First-principles data

[DFT (r2SCAN)] NaCd in Fd-3m: cell volume per atom = 23.9 Å3/atom
[r²SCAN+rVV10] Cd2ZnS3 in Cc: shear modulus μ = 21 GPa, tensile modulus = 57 GPa
[r²SCAN+DMFT at 600 K with no U on the anions, paramagnetic, from the conductivity under 0.5 eV] α-manganese arsenide, double counting: following, bands: r2scan, kelvin: 600, wavelength: 5000: plasma energy ħω_p from σ_1(ω) below 0.5 eV in dynamical mean-field theory = 3.57 eV
[r²SCAN with independent particles and r²SCANh's gap] ZnInGaSe4 in I-4, gap: own, wavelength: 589, thickness: 500: polarization anisotropy of the absorption onset = 0.07 eV, α at λ = 589 nm = 0.00 per μm, theoretical maximum solar cell efficiency for a film 500 nm thick = 15.7 %, IPA optical dielectric constant = 6.59
[DFT (r2SCAN)] W2Co3P in P63/mmc: cell volume per atom = 11.6 Å3/atom
[r²SCAN+U+rVV10] AgCr3O8 in C2/m: highest Γ-point phonon frequency without LO–TO splitting = 985 1/cm, relative contribution of the strongest band to the total infrared intensity = 39 %, integrated intensity of the strongest infrared band = 4098 km/mol per formula unit, ΣI_IR/V (all modes) = 68.11 km/mol per Å³, strongest IR peak wavenumber = 793 1/cm
[DFT (r2SCAN)] LiCaNi2Ge2 in P-3m1: shear modulus μ = 45 GPa, tensile modulus = 113 GPa
[hybrid DFT (HSE06)] Ca2AlF7 in Pnma: theoretical band-gap energy = 9.67 eV
[r²SCAN+U] Ho2Mn2O7 in Fd-3m: bulk elastic modulus = 213 GPa
[DFT (r2SCAN)] Ti3Al2(0001) surface in R-3m: surface energy σ = 2.13 J m⁻²
[DFT (r2SCAN)] MgCd2Se3 in Cmc21, carriers: electrons, per-atom: 0.1: r2SCAN superconducting transition temperature at a doping of 0.1 electrons per atom = 6.6 K, anisotropic T_c at a doping of 0.1 electrons per atom (r2SCAN) = 6.8 K, r2SCAN λ_ep at 0.1 e⁻/atom doping = 1.32, α²F-weighted log-average phonon energy from r2SCAN with 0.1 excess electrons per atom = 5.5 meV
[an independent-particle absorption spectrum (r²SCAN, shifted to HSE06's gap)] Ba3MgTaNbO9 in P3m1, gap: HSE06, wavelength: 589, thickness: 500: theoretical blueshift of the optical absorption onset from the electronic band gap = 0.36 eV, optical constant n at 589 nm = 2.11, double refraction for 589 nm light = 0.023
[r²SCAN+U] MgNi4O8 in R-3m, (01-12) surface: surface energy σ = 1.17 J m⁻²
[DFT (r2SCAN)] Pt4Cu5Al(201) surface in P-1: work function φ = 5.13 eV
[perturbation theory (r²SCAN+U)] Sr4Cu2O7 in P21/c: high-frequency dielectric constant ε_∞ used in the AMSET calculation = 6.1
[DFT (r2SCAN)] CaTiTeO6 in P312: lattice contribution to the thermal conductivity at 300 K, maximized over direction (Boltzmann equation, r2SCAN functional) = 8.46 W/m-K